Simulation summary

compound, space group, case, functional, remark, result
cubic cobalt diselenide, Pa-3, -, PBEsol, -, density of states within about 0.4 eV of the Fermi level 0.714 states/eV per atom
aluminum diboride, P6/mmm, "Ti incorporated on the Al sublattice (Ti_{Al}), site fraction 1/24", r²SCAN+SOC, -, density of states within about 0.4 eV of the Fermi level 0.114 states/eV per atom
NbMo2C3, P-62c, -, PBEsol, -, density of states within about 0.4 eV of the Fermi level 0.450 states/eV per atom; shear modulus (Hill average) 202.7 GPa; Young's modulus (Hill average) 507.8 GPa; highest zone-centre vibration of the computed cell 721.8 cm⁻¹; energy of mixing from MoC and NbC in the P-6m2 structure 3.602 meV/atom; Poisson's ratio (Hill average) 0.252
tetragonal Pt3Al, P4/mbm, "Au incorporated on the Al sublattice (Au_{Al}), site fraction 1/8", PBEsol, -, density of states within about 0.4 eV of the Fermi level 0.659 states/eV per atom
RhPt2Zn4, I4/mmm, -, vdW-DF3-opt1, -, density of states within about 0.4 eV of the Fermi level 0.286 states/eV per atom
SrPtNiGa2, Cmme, "Au incorporated on the Ni sublattice (Au_{Ni}), site fraction 1/6", PBEsol, -, density of states within about 0.4 eV of the Fermi level 0.525 states/eV per atom
Ru5CoAl6, P4/mmm, "neutral Ru monovacancy (V_{Ru}) (site 1 of 3), 24-site supercell", MS0, -, density of states within about 0.4 eV of the Fermi level 0.667 states/eV per atom
Y8Ni, P-62m, "neutral Y monovacancy (V_{Y}) (13-fold site), 27-site supercell", HSE06, -, density of states within about 0.4 eV of the Fermi level 1.058 states/eV per atom
La3Zn2Sn2, Immm, "neutral Sn interstitial (Sn_{i}), 35-site supercell", HSE06, doubtful: a label or description may not fit the structure that was computed, density of states within about 0.4 eV of the Fermi level 0.584 states/eV per atom
Hf4Zr2TiN7, R3m, -, TPSS, -, density of states within about 0.4 eV of the Fermi level 0.336 states/eV per atom
Ca2Ni3ZnSi4, P-4m2, "neutral Si vacancy (site 2 of 3), 30-atom cell", PBEsol, -, density of states within about 0.4 eV of the Fermi level 0.495 states/eV per atom
SbP3, R3m, -, HSE06+D3(BJ), -, density of states within about 0.4 eV of the Fermi level 0.142 states/eV per atom